interstitial H near the interface of amorphous La2O3 on amorphous SiO2, 4.0 Å into the amorphous La2O3 from interface 1, bonded to 1 O at charge +2, bonded to 2 La at charge -1
functional: HSE
remark: one site in one model; its depth differs with its charge; this method missed its lab check
E(+1/-1) − EV, with EV of amorphous La2O3: 3.23 eV
trap level (+1/-1) below EC of a-La2O3: 1.49 eV
E(+1/-1) − EV, with EV of amorphous SiO2: 5.35 eV
trap level (+1/-1) below EC of a-SiO2: 2.12 eV

monoclinic ZrO2 (P21/c), magnesium–nitrogen defect pair (Mg_Zr–N_O), charge 0, spin 1/2, on the O site with 3 Zr at a mean 2.09 Å, about C1 symmetry, nucleus: O with 3 Zr at 2.15 to 2.22 Å and 1 Mg at 2.28 Å, 2.68 Å from the atom with the most spin
functional: DD-PBE0 on HSE06 geometries
remark: the sign means little, as η is near 1
e²qQ/h for ¹⁷O: 0.85 MHz

gas-phase dissociative ionization e⁻ + SiCl3(hmds) → SiCl2(hmds) + Cl⁺ + 2 e⁻, hmds: bis(trimethylsilyl)amido
functional: r2SCAN-D4//ωB97X-D3(BJ)
remark: not checked against measurements
thermochemical onset at 0 K: 17.52 eV

thallium interstitial in amorphous Al2O3, charge state 0, ground-state site in each structural model, averaged over models
functional: r²SCAN
remark: a learned potential made the glass; charge or spin leaves the guest in some cells
QB(Tl): 0.27 e
total magnetic moment: 1 Bohr magnetons

amorphous oxide of In and Ga in the atomic ratio 3:1, O atom (of a hydroxyl; neighbours Ga at 1.95 Å (which has 6 O), In at 2.18 Å (6 O); H at 0.984 Å; 0.98 Å from the defect) at two interstitial H from a split H2 (charge 0; as one H on metal and a hydroxyl; the metals nearest to either H are In at 1.9 Å, In at 2.4 Å, Ga at 2.4 Å, In at 2.5 Å and In at 2.9 Å)
functional: HSE06 on r2SCAN geometries
remark: such values missed their lab check; a learned potential made the glass
¹⁷O C_Q: 6.33 MHz
quadrupolar asymmetry: 0.67

Ta (Im-3m), fluorine interstitial at an edge dislocation with Burgers vector b = 1/2⟨111⟩, b = 1/2⟨111⟩, line direction ⟨112⟩, slip plane (110), defect spacing of 8.0 Å along the line
functional: RPBE on PBEsol geometries
remark: the same calculation in r2SCAN missed its lab check
binding energy to the dislocation (positive = attractive): 0.90 eV

TiN/Al0.67Sc0.33N/TiN stack in short circuit ((0001)-oriented wurtzite film, Ti-terminated (111) electrodes), 8 cation planes thick, ordered alloy with zigzag chains of the rarer cation, rock-salt TiN strained to fit the film, abrupt single-domain model, with Sc in place of all the outermost cations at its top interface, polarized toward the top interface, planes counted from the interface that the polarization points away from
functional: r2SCAN+rVV10
remark: not checked against measurements; the electrode is strained by up to 5.6%
electronic density of states D(EF) in cation layer 7: 0.011 per eV per cation
electronic density of states D(EF) in cation layer 8: 0.097 per eV per cation

amorphous indium gallium zinc oxide with an atomic ratio of In:Ga:Zn = 1:3:6, Zn atom (bonded to 4 O and 1 H; to 5 O without the defect; 1.87 Å from the defect) at an O vacancy holding one H (charge -1; as H on metal; the missing O was bonded to 2 Ga and 2 Zn; nearest metals Zn at 1.8 Å, Zn at 2.2 Å, Ga at 2.7 Å, Ga at 3.1 Å and Ga at 3.4 Å)
functional: HSE06 on r2SCAN geometries
remark: such values missed their lab check; a learned potential made the glass; it may ionize in a larger cell; metals trap two of the electrons, and in HSE06 such forms are almost never as stable as charge +1; the sign means little, as η is near 1
⁶⁷Zn quadrupolar coupling constant C_Q: -14.8 MHz

gas-phase reaction of WBr5 with CH3CH(CH3)OH to form W(CH3CH(CH3)O)Br4 by proton transfer and HBr elimination
functional: ωB97M-V//ωB97X-D3(BJ)
remark: this method missed its lab check on activation energies; strong spin-orbit coupling is left out
enthalpic barrier at 298 K from infinitely separated reactants along the doublet reaction path: -18.0 kJ/mol

InGaZnO4 in a low-density amorphous state at 4.75 g/cm³, Ga atom (neighbours O at 1.85, 1.87 and 1.90 Å; nearest metal Ga at 3.23 Å; 2.91 Å from the defect) with the most spin in its sphere at an O vacancy holding one H (charge 0; as H on metal; the missing O was bonded to 2 In, 1 Ga and 1 Zn; nearest metals In at 1.9 Å, In at 2.5 Å, Zn at 2.6 Å, Ga at 2.9 Å and Zn at 3.4 Å)
functional: r²SCAN
remark: not checked against measurements; a learned potential made the glass; it may ionize in a larger cell; this method's Ga and In couplings were 30 to 70% too small in two measured radicals; the isotropic part lacks core polarization; this form is never the stable one in HSE06
isotropic component of the ⁶⁹Ga hyperfine coupling tensor: 2530 MHz
smallest-magnitude principal value of the ⁶⁹Ga hyperfine tensor: 2477 MHz
principal value of A(⁶⁹Ga) with the second-largest magnitude: 2478 MHz
⁶⁹Ga hyperfine tensor eigenvalue of greatest magnitude: 2636 MHz

amorphous oxide of Ga and Zn in the atomic ratio 1:2, Ga atom (neighbours O at 1.81, 1.82, 1.89 and 1.94 Å; nearest metal Zn at 2.86 Å; 3.39 Å from the defect) at an O vacancy holding one H (charge 0; as H on metal; the missing O was bonded to 2 Ga and 1 Zn; nearest metals Zn at 1.6 Å, Ga at 2.0 Å, Ga at 2.6 Å, Ga at 3.2 Å and Zn at 3.2 Å)
functional: LAK on r2SCAN geometries
remark: not checked against measurements; a learned potential made the glass; it may ionize in a larger cell; the isotropic part lacks core polarization; this form is never the stable one in HSE06
isotropic component of the ⁶⁹Ga hyperfine coupling tensor: 62.7 MHz
smallest-magnitude principal value of the ⁶⁹Ga hyperfine tensor: 59.7 MHz
principal value of A(⁶⁹Ga) with the second-largest magnitude: 60.2 MHz
⁶⁹Ga hyperfine tensor eigenvalue of greatest magnitude: 68.2 MHz

amorphous oxide of In and Zn in the atomic ratio 2:1, O atom (of a hydroxyl; neighbours In at 2.08 Å (which has 5 O), In at 2.10 Å (5 O); H at 0.997 Å; 1.0 Å from the defect) at interstitial H (charge +1; as a hydroxyl; nearest metals Zn at 2.5 Å, In at 2.6 Å, In at 2.7 Å, In at 3.1 Å and Zn at 3.1 Å)
functional: r2SCAN with half a core hole
remark: such values missed their lab check; a learned potential made the glass; includes a lasting rearrangement of the glass
O K-edge XAS onset shift vs. the same atom in the defect-free structure: 1.21 eV
O K-edge absorption centroid shift relative to the same atom without the defect: 1.29 eV